DFT results

[LDA] hexagonal PdAl₂ in P6̄2m: density of states N(E) averaged over approximately EF ± 0.2 eV = 0.324 states/eV per atom
[SOGGA] monoclinic Ga₄Al₂N₄SbP in Cm, -1.5% isotropic strain within the (100) plane: average volume per atom = 14.0 Å³ per atom
[PET-OMat-S (machine-learned potential)] Sc3TlIn2Te6 in C2/m: transverse wave speed cT in a polycrystalline solid = 1.873 km s⁻¹, ΘD (elastic) = 195.7 K
[HSE06] monoclinic PbSnSeTe in C2/m: average volume per atom = 30.7 Å³ per atom
[GAM] YAlSi in P-6m2 (remark: doubtful: it relaxed to a cell whose proportions differ from the given one's by over 8%): density of states N(E) averaged over approximately EF ± 0.2 eV = 0.143 states/eV per atom, direction-averaged Drude plasma frequency = 2.615 eV, intraband plasma frequency ωp (E ∥ ab) = 2.702 eV, c-axis Drude plasma frequency = 2.433 eV, product of resistivity and electron mean free path, averaged over directions = 48.08 10⁻¹⁶ Ω m², in-plane ρλ product = 46.43 10⁻¹⁶ Ω m²
[TM] Zr2NbAu in P4/mmm: formation enthalpy = -0.26 eV per atom
[PBEsol] orthorhombic tin triphosphide (SnP₃) in Pmm2: density of states N(E) averaged over approximately EF ± 0.2 eV = 0.375 states/eV per atom
[TPSSh] SrBaPCl in P3m1: theoretical energy band gap = 2.41 eV
[PET-OMat-S (machine-learned potential)] Ga2SiS in I-42d: C44 = 47.78 GPa, Poisson's ratio from the Hill-averaged bulk and shear moduli = 0.239, longitudinal wave speed cL in a polycrystal = 5.446 km s⁻¹, transverse wave speed cT in a polycrystalline solid = 3.191 km s⁻¹, ΘD (elastic) = 374.2 K
[r2SCAN] monoclinic Co₄Ni₂Pt₃ in C2/m: density of states N(E) averaged over approximately EF ± 0.4 eV = 0.834 states/eV per atom, spin polarization ratio near the Fermi energy = -63.36 %, largest local magnetic moment (spin contribution) = 2.085 Bohr magnetons, Ni₂Pt–Co₂Pt mixing energy (P3̄m1 endmembers as reference) = -14.20 meV atom⁻¹
[HSE06] tetragonal Zr₂Cd in I4/mmm: minimum optical phonon frequency ω_min at the Γ point (imaginary modes negative) = 95.01 cm⁻¹
[HSE06] LiNbO3-type magnesium titanium trioxide: theoretical energy band gap = 5.04 eV; vs expt.: MgTiO3 (R-3): band gap = 3.7 eV (298 K)
[r2SCAN] monoclinic ordered Al₀.₅Ga₀.₅ in Cm (remark: doubtful: two programs disagree under PBEsol): average nearest-neighbor distance ⟨dNN⟩ = 2.538 Å, length of lattice vector a = 12.02 Å, lattice parameter c = 7.404 Å
[r2SCAN] KAgSiF6 in P312: formation enthalpy = -2.91 eV per atom
[PBEsol] orthorhombic La₂Ag₃AuSi₄ in C222, at p = 4.5 GPa (remark: without LO-TO splitting): highest phonon wavenumber at q = 0 (without LO–TO splitting) = 456 cm⁻¹
[PET-OMat-S+D3(BJ) (machine-learned potential)] monoclinic Cd₂Sn₂NAs₃ in C2: minimum optical phonon frequency ω_min at the Γ point (imaginary modes negative) = 41.81 cm⁻¹